Simulation summary

crystal & symmetry & method & remark & mean electronic dielectric constant ε$_{∞}$ & n$_{avg}$ (long-wavelength limit, mean over directions) \\
\hline
BeZn$_{3}$Te$_{2}$S$_{2}$ & Cmm2, No. 35 & PBEsol & doubtful & 7.450 & 2.729 \\